Relaxed structures from a DFT study of Cu on Si's site at the 90° Shockley partial in Si (Fd-3m)

They can include metastable forms and reference structures, such as a clean host or a free molecule. Learned potentials proposed many of the starting structures, and made any amorphous part.

The defect in the dipole's cell (CuSi575, charge -1), relaxed in r2SCAN:
576
Lattice="18.8602 -18.9094 0.0129 21.0645 18.9094 -0.0214 0 0 15.3992" pbc="T T T"
Si 19.631 -16.151 0.016
Si 21.82 -15.347 0.018
Si 15.049 -13.026 0.011
Si 21.735 -12.988 0.013
Si 17.272 -12.217 0.014
Si 23.92 -12.155 0.011
Si 10.545 -9.877 0.016
Si 17.255 -9.849 0.011
Si 23.904 -9.811 0.008
Si 19.483 -9.056 0.01
Si 19.525 -6.694 0.01
Si 26.146 -6.68 0
Si 8.259 -5.884 0.01
Si 15.071 -5.902 0.004
Si 21.755 -5.899 0.006
Si 28.359 -5.903 0.022
Si 34.823 -3.664 0.002
Si 28.437 -3.551 0.031
Si 15.173 -3.534 0.003
Si 21.872 -3.539 0.005
Si 3.678 -2.755 0.019
Si 17.448 -2.759 0.004
Si 24.111 -2.743 -0.004
Si 17.747 -0.409 0.012
Si 1.075 0.396 0.027
Si 33.964 2.646 -0.006
Si 20.26 2.745 0.006
Si 7.336 2.793 0.001
Si 13.741 2.894 0.016
Si 22.508 3.542 0.006
Si 29.296 3.459 0.042
Si 36.178 3.514 -0.002
Si 15.951 3.603 0.006
Si 29.337 5.843 0.033
Si 16.012 5.939 0.009
Si 22.615 5.901 0.004
Si 31.592 6.628 -0.001
Si 18.225 6.705 0.003
Si 24.858 6.68 0.007
Si 24.89 9.047 0.003
Si 11.641 9.067 -0.011
Si 18.248 9.05 0.005
Si 13.846 9.831 0.024
Si 20.455 9.846 -0.001
Si 27.124 9.833 0.015
Si 20.422 12.202 -0.003
Si 27.101 12.207 0.001
Si 16.028 12.92 -0.004
Si 22.63 12.995 -0.005
Si 22.535 15.354 -0.008
Si 18.108 16.129 -0.012
Si 3.343 -0.396 0.08
Si 7.628 0.429 0.071
Si 13.824 12.165 0.055
Si 30.634 -2.745 0.151
Si 13.349 0.611 0.263
Si 31.241 -0.477 0.677
Si 11.135 0.616 1.255
Si 33.379 -0.618 1.72
Si 11.722 -3.427 1.805
Si 10.575 2.868 1.759
Si 16.303 -16.156 1.932
Si 18.506 -15.352 1.94
Si 18.412 -12.994 1.935
Si 25.021 -12.955 1.922
Si 13.885 -12.268 1.935
Si 20.621 -12.2 1.935
Si 13.889 -9.873 1.928
Si 20.596 -9.843 1.932
Si 27.189 -9.812 1.906
Si 16.129 -9.069 1.938
Si 29.406 -9.085 1.925
Si 9.428 -9.045 1.942
Si 22.805 -9.039 1.933
Si 29.408 -6.764 1.93
Si 16.17 -6.691 1.94
Si 22.842 -6.688 1.931
Si 9.436 -6.64 1.93
Si 18.418 -5.909 1.936
Si 25.058 -5.901 1.924
Si 11.688 -5.827 1.868
Si 4.833 -3.531 1.948
Si 18.529 -3.545 1.938
Si 25.16 -3.549 1.925
Si 33.767 -2.909 1.942
Si 20.783 -2.752 1.927
Si 14.061 -2.704 1.907
Si 21.061 -0.401 1.911
Si 27.649 -0.416 1.887
Si 23.336 0.39 1.86
Si 37.685 0.392 1.897
Si 23.614 2.742 1.923
Si 4.07 2.763 1.933
Si 16.965 2.753 1.936
Si 32.711 3.36 1.921
Si 19.192 3.542 1.932
Si 25.901 3.494 1.923
Si 6.221 3.611 1.904
Si 12.709 3.73 1.921
Si 32.71 5.78 1.918
Si 19.295 5.896 1.929
Si 25.981 5.872 1.925
Si 12.731 6.038 1.93
Si 14.946 6.739 1.934
Si 21.519 6.695 1.928
Si 8.339 6.774 1.861
Si 28.259 9.039 1.943
Si 14.951 9.067 1.943
Si 21.554 9.055 1.926
Si 17.155 9.837 1.932
Si 23.778 9.848 1.926
Si 17.122 12.176 1.933
Si 23.754 12.213 1.923
Si 19.31 12.986 1.923
Si 25.977 13.013 1.926
Si 19.213 15.337 1.914
Si 21.396 16.144 1.914
Si 21.065 18.501 1.917
Si 31.595 -5.983 2.013
Si 27.376 -2.773 1.951
Si 7.058 -2.705 1.956
Si 14.532 -0.375 2.009
Si 4.475 0.416 1.999
Si 16.751 0.398 1.959
Si 30.359 2.647 2.019
Si 28.238 6.645 1.968
Si 31.578 -3.651 2.074
Si 6.789 -0.338 2.106
Si 29.848 0.332 2.345
Si 11.235 -0.342 3.463
Si 34.289 0.336 3.701
Si 9.464 3.686 3.694
Si 26.09 -9.064 3.838
Si 12.775 -9.037 3.846
Si 26.099 -6.736 3.849
Si 12.794 -6.636 3.824
Si 24.088 -2.755 3.845
Si 10.662 -2.649 3.753
Si 24.309 -0.4 3.823
Si 36.584 -0.418 3.796
Si 1.09 0.403 3.84
Si 26.529 0.372 3.773
Si 33.978 2.699 3.824
Si 13.682 2.782 3.827
Si 22.517 3.54 3.846
Si 36.201 3.526 3.834
Si 22.624 5.904 3.848
Si 9.446 6.011 3.763
Si 24.869 6.688 3.844
Si 24.907 9.064 3.846
Si 20.414 12.192 3.847
Si 27.144 12.26 3.848
Si 22.62 12.987 3.845
Si 22.519 15.344 3.839
Si 18.114 16.142 3.841
Si 19.635 -16.147 3.866
Si 21.823 -15.343 3.868
Si 15.058 -13.017 3.856
Si 21.728 -12.992 3.861
Si 17.281 -12.217 3.86
Si 23.921 -12.192 3.856
Si 10.546 -9.877 3.862
Si 17.261 -9.852 3.858
Si 23.89 -9.848 3.854
Si 19.487 -9.061 3.857
Si 19.526 -6.701 3.856
Si 28.314 -6.03 3.852
Si 15.057 -5.873 3.863
Si 21.751 -5.903 3.854
Si 8.323 -5.803 3.864
Si 28.34 -3.721 3.862
Si 34.829 -3.626 3.886
Si 15.134 -3.496 3.869
Si 21.861 -3.548 3.85
Si 8.312 -3.388 3.854
Si 3.654 -2.762 3.863
Si 17.429 -2.745 3.865
Si 3.326 -0.403 3.867
Si 17.729 -0.396 3.92
Si 13.433 0.424 3.901
Si 20.002 0.393 3.869
Si 20.269 2.745 3.855
Si 26.985 2.703 3.878
Si 7.29 2.895 3.856
Si 15.899 3.551 3.856
Si 29.348 5.826 3.916
Si 15.99 5.903 3.857
Si 31.604 6.627 3.852
Si 18.207 6.681 3.853
Si 11.639 6.776 3.851
Si 18.239 9.029 3.851
Si 11.637 9.097 3.857
Si 13.855 9.824 3.873
Si 20.444 9.836 3.851
Si 27.145 9.871 3.857
Si 13.84 12.148 3.901
Si 16.026 12.945 3.866
Si 30.473 -2.855 4.022
Si 29.32 3.429 3.971
Si 7.7 0.605 4.123
Si 29.902 -0.609 4.547
Si 9.905 0.608 5.123
Si 27.694 -0.607 5.535
Si 10.441 2.853 5.627
Si 11.714 -3.436 5.739
Si 33.425 -0.432 5.718
Si 37.707 0.395 5.713
Si 8.352 6.751 5.714
Si 21.107 18.51 5.748
Si 16.292 -16.157 5.787
Si 18.499 -15.359 5.792
Si 18.407 -13 5.79
Si 25.018 -12.942 5.796
Si 13.936 -12.212 5.783
Si 20.616 -12.208 5.788
Si 20.586 -9.852 5.786
Si 13.914 -9.836 5.77
Si 27.194 -9.825 5.759
Si 16.149 -9.051 5.781
Si 22.795 -9.058 5.78
Si 29.399 -9.06 5.793
Si 9.429 -9.05 5.789
Si 16.184 -6.684 5.778
Si 22.821 -6.712 5.782
Si 29.4 -6.738 5.8
Si 9.435 -6.648 5.786
Si 31.606 -5.998 5.839
Si 18.43 -5.907 5.781
Si 25.032 -5.94 5.775
Si 11.683 -5.834 5.763
Si 25.097 -3.604 5.778
Si 4.816 -3.545 5.78
Si 18.54 -3.548 5.779
Si 27.306 -2.891 5.768
Si 20.792 -2.752 5.779
Si 33.711 -2.798 5.782
Si 7.027 -2.707 5.771
Si 14.023 -2.698 5.818
Si 21.07 -0.402 5.789
Si 4.31 0.409 5.821
Si 16.597 0.404 5.846
Si 23.307 0.404 5.769
Si 16.952 2.747 5.784
Si 4.07 2.774 5.783
Si 23.597 2.755 5.779
Si 19.186 3.533 5.777
Si 25.869 3.531 5.778
Si 32.854 3.503 5.786
Si 6.228 3.631 5.8
Si 12.655 3.585 5.754
Si 12.699 5.931 5.762
Si 19.293 5.891 5.776
Si 25.967 5.898 5.778
Si 32.779 5.876 5.774
Si 14.913 6.695 5.782
Si 21.519 6.687 5.773
Si 28.222 6.675 5.806
Si 14.935 9.035 5.794
Si 21.553 9.048 5.773
Si 28.253 9.058 5.785
Si 17.146 9.807 5.776
Si 23.777 9.837 5.772
Si 17.126 12.147 5.773
Si 23.749 12.202 5.768
Si 19.308 12.984 5.771
Si 25.969 13.001 5.77
Si 19.222 15.341 5.766
Si 21.407 16.147 5.767
Si 31.582 -3.676 5.89
Si 6.521 -0.372 5.883
Si 14.271 -0.336 5.947
Si 30.628 2.683 5.883
Si 31.242 0.375 6.169
Si 9.812 -0.373 7.309
Si 26.767 0.34 7.539
Si 10.41 -2.682 7.596
Si 24.453 -0.404 7.64
Si 34.515 0.364 7.613
Si 9.46 3.678 7.587
Si 9.438 6.001 7.641
Si 19.63 -16.15 7.722
Si 21.819 -15.348 7.721
Si 15.064 -13.003 7.716
Si 21.732 -12.99 7.715
Si 17.285 -12.207 7.717
Si 23.918 -12.159 7.713
Si 10.547 -9.869 7.717
Si 17.261 -9.841 7.713
Si 23.899 -9.817 7.708
Si 12.784 -9.057 7.698
Si 19.487 -9.053 7.712
Si 26.106 -9.034 7.685
Si 12.816 -6.67 7.675
Si 19.524 -6.692 7.712
Si 26.133 -6.694 7.7
Si 8.26 -5.884 7.71
Si 15.073 -5.899 7.706
Si 21.753 -5.9 7.709
Si 28.346 -5.926 7.722
Si 28.395 -3.58 7.728
Si 34.818 -3.641 7.677
Si 8.186 -3.51 7.698
Si 15.175 -3.532 7.705
Si 21.863 -3.541 7.71
Si 3.68 -2.753 7.721
Si 17.451 -2.758 7.706
Si 24.099 -2.748 7.702
Si 17.749 -0.408 7.716
Si 36.724 -0.414 7.665
Si 1.076 0.397 7.737
Si 19.992 0.393 7.7
Si 20.258 2.744 7.705
Si 27.017 2.702 7.664
Si 34.005 2.699 7.719
Si 7.335 2.793 7.701
Si 13.741 2.893 7.716
Si 29.325 3.446 7.735
Si 22.505 3.542 7.704
Si 36.215 3.54 7.708
Si 15.95 3.603 7.706
Si 29.352 5.84 7.714
Si 16.012 5.939 7.708
Si 22.613 5.901 7.703
Si 31.605 6.638 7.7
Si 11.642 6.744 7.682
Si 18.225 6.702 7.702
Si 24.856 6.682 7.704
Si 18.25 9.046 7.702
Si 24.889 9.049 7.701
Si 11.642 9.067 7.69
Si 13.85 9.824 7.721
Si 20.455 9.846 7.698
Si 27.123 9.838 7.711
Si 20.423 12.202 7.696
Si 27.101 12.211 7.699
Si 16.027 12.933 7.685
Si 22.631 12.996 7.695
Si 22.538 15.355 7.694
Si 18.11 16.131 7.686
Si 3.343 -0.395 7.785
Si 7.627 0.43 7.77
Si 13.832 12.155 7.751
Si 30.61 -2.854 7.853
Si 13.35 0.61 7.963
Si 31.154 -0.608 8.34
Si 11.134 0.616 8.954
Si 33.343 -0.619 9.373
Si 11.722 -3.427 9.506
Si 10.575 2.867 9.459
Si 18.507 -15.352 9.648
Si 18.412 -12.994 9.642
Si 25.021 -12.955 9.623
Si 13.886 -12.265 9.641
Si 20.621 -12.2 9.638
Si 13.889 -9.871 9.631
Si 20.597 -9.843 9.634
Si 27.188 -9.813 9.607
Si 16.13 -9.068 9.64
Si 29.405 -9.087 9.627
Si 9.429 -9.046 9.644
Si 22.806 -9.039 9.635
Si 29.407 -6.766 9.634
Si 16.17 -6.69 9.642
Si 22.843 -6.688 9.633
Si 9.436 -6.64 9.631
Si 18.418 -5.909 9.639
Si 25.059 -5.901 9.626
Si 11.688 -5.827 9.57
Si 4.833 -3.532 9.649
Si 18.529 -3.544 9.642
Si 25.159 -3.549 9.628
Si 33.762 -2.91 9.619
Si 20.783 -2.752 9.634
Si 14.061 -2.704 9.609
Si 21.067 -0.401 9.622
Si 27.623 -0.416 9.572
Si 23.345 0.39 9.579
Si 37.686 0.391 9.629
Si 23.615 2.742 9.616
Si 4.071 2.763 9.635
Si 16.965 2.754 9.636
Si 32.717 3.369 9.638
Si 19.192 3.541 9.633
Si 25.901 3.496 9.61
Si 6.222 3.611 9.605
Si 12.709 3.73 9.621
Si 32.711 5.787 9.625
Si 19.295 5.896 9.629
Si 25.98 5.873 9.617
Si 12.731 6.037 9.63
Si 14.946 6.738 9.634
Si 21.519 6.695 9.627
Si 8.339 6.773 9.562
Si 28.259 9.038 9.632
Si 14.952 9.066 9.645
Si 21.554 9.055 9.626
Si 17.155 9.835 9.625
Si 23.778 9.847 9.625
Si 17.123 12.174 9.619
Si 23.755 12.212 9.623
Si 19.31 12.985 9.621
Si 25.978 13.012 9.626
Si 19.213 15.336 9.614
Si 21.396 16.143 9.616
Si 21.066 18.5 9.632
Si 16.303 -16.157 9.651
Si 31.603 -6.014 9.713
Si 27.377 -2.771 9.656
Si 7.058 -2.705 9.656
Si 14.532 -0.375 9.71
Si 4.477 0.416 9.702
Si 16.752 0.399 9.662
Si 30.359 2.671 9.721
Si 28.239 6.643 9.651
Si 31.59 -3.693 9.783
Si 6.791 -0.338 9.807
Si 29.814 0.361 9.963
Si 11.234 -0.342 11.163
Si 34.183 0.273 11.439
Si 9.465 3.685 11.394
Si 12.77 -9.042 11.548
Si 26.099 -9.048 11.539
Si 26.119 -6.714 11.55
Si 12.793 -6.639 11.526
Si 10.661 -2.65 11.454
Si 24.351 -0.4 11.538
Si 36.529 -0.432 11.5
Si 1.097 0.403 11.547
Si 26.587 0.372 11.503
Si 13.683 2.782 11.527
Si 22.521 3.539 11.544
Si 36.166 3.5 11.543
Si 22.626 5.903 11.547
Si 9.447 6.01 11.463
Si 24.871 6.686 11.543
Si 18.237 9.032 11.549
Si 24.907 9.062 11.544
Si 20.413 12.191 11.546
Si 27.144 12.256 11.546
Si 22.62 12.985 11.545
Si 22.518 15.341 11.541
Si 18.11 16.138 11.539
Si 19.639 -16.147 11.57
Si 21.825 -15.34 11.571
Si 15.041 -13.038 11.563
Si 21.732 -12.988 11.563
Si 17.268 -12.228 11.564
Si 23.925 -12.185 11.557
Si 10.543 -9.883 11.565
Si 17.256 -9.861 11.56
Si 23.899 -9.838 11.555
Si 19.483 -9.065 11.559
Si 19.527 -6.703 11.558
Si 28.335 -5.992 11.554
Si 15.055 -5.876 11.564
Si 21.754 -5.902 11.557
Si 8.323 -5.805 11.564
Si 28.393 -3.672 11.563
Si 34.832 -3.647 11.562
Si 15.132 -3.497 11.57
Si 21.869 -3.546 11.555
Si 8.311 -3.389 11.554
Si 3.654 -2.764 11.564
Si 24.1 -2.751 11.552
Si 17.427 -2.746 11.567
Si 3.33 -0.404 11.57
Si 17.73 -0.396 11.622
Si 13.432 0.424 11.601
Si 20.004 0.393 11.575
Si 20.272 2.745 11.555
Si 26.976 2.717 11.565
Si 33.936 2.65 11.552
Si 7.291 2.894 11.556
Si 15.9 3.552 11.557
Si 29.334 5.835 11.601
Si 15.99 5.905 11.559
Si 31.593 6.618 11.557
Si 18.207 6.683 11.552
Si 11.639 6.775 11.551
Si 11.637 9.095 11.558
Si 13.854 9.819 11.578
Si 20.445 9.835 11.55
Si 27.146 9.865 11.553
Si 13.839 12.142 11.612
Si 16.027 12.93 11.552
Si 30.536 -2.792 11.703
Si 29.288 3.448 11.674
Si 7.702 0.604 11.823
Si 30.142 -0.469 12.162
Si 9.906 0.608 12.823
Si 27.862 -0.559 13.237
Si 10.442 2.853 13.327
Si 11.712 -3.437 13.439
Si 33.252 -0.586 13.425
Si 37.685 0.383 13.402
Si 8.353 6.753 13.413
Si 21.094 18.507 13.441
Si 16.281 -16.168 13.486
Si 18.49 -15.363 13.491
Si 18.404 -13.003 13.489
Si 25.02 -12.941 13.495
Si 13.896 -12.253 13.484
Si 20.615 -12.207 13.488
Si 13.896 -9.864 13.471
Si 20.591 -9.849 13.486
Si 27.195 -9.822 13.459
Si 9.426 -9.052 13.49
Si 16.135 -9.068 13.481
Si 29.398 -9.057 13.492
Si 22.801 -9.048 13.479
Si 16.177 -6.695 13.478
Si 22.838 -6.699 13.481
Si 29.4 -6.735 13.501
Si 9.433 -6.65 13.485
Si 31.598 -5.985 13.543
Si 18.424 -5.913 13.48
Si 25.053 -5.915 13.475
Si 11.681 -5.836 13.463
Si 18.539 -3.552 13.479
Si 25.145 -3.573 13.476
Si 4.817 -3.549 13.48
Si 33.744 -2.87 13.48
Si 20.792 -2.753 13.479
Si 27.364 -2.836 13.47
Si 7.027 -2.708 13.47
Si 14.021 -2.698 13.518
Si 21.081 -0.403 13.49
Si 4.315 0.409 13.521
Si 16.593 0.404 13.545
Si 23.325 0.401 13.473
Si 16.953 2.748 13.484
Si 4.074 2.774 13.482
Si 23.599 2.753 13.479
Si 32.738 3.395 13.491
Si 19.188 3.535 13.476
Si 25.868 3.53 13.48
Si 6.231 3.633 13.5
Si 12.655 3.584 13.454
Si 32.732 5.804 13.477
Si 12.7 5.93 13.462
Si 19.294 5.894 13.476
Si 25.966 5.896 13.479
Si 14.912 6.696 13.484
Si 21.521 6.687 13.473
Si 28.22 6.671 13.508
Si 14.934 9.036 13.499
Si 21.554 9.047 13.473
Si 28.251 9.053 13.486
Si 17.145 9.808 13.476
Si 23.779 9.835 13.472
Si 17.123 12.147 13.472
Si 23.749 12.2 13.468
Si 19.307 12.981 13.47
Si 25.97 12.996 13.47
Si 19.215 15.336 13.465
Si 21.401 16.145 13.466
Si 31.579 -3.66 13.597
Si 6.524 -0.373 13.582
Si 14.269 -0.336 13.646
Si 30.449 2.557 13.583
Cu 31.234 0.424 13.934
Si 9.813 -0.373 15.009
Si 26.825 0.343 15.233
Si 10.41 -2.682 15.295
Si 24.49 -0.402 15.337
Si 36.685 -0.422 15.341
Si 34.442 0.304 15.263
Si 9.461 3.678 15.286
Si 9.438 6.002 15.34
Si 12.779 -9.062 15.396
Si 26.112 -9.023 15.384
Si 12.815 -6.675 15.374
Si 8.186 -3.51 15.398
Si 19.988 0.394 15.393
Si 27.008 2.709 15.378
Si 11.642 6.744 15.381
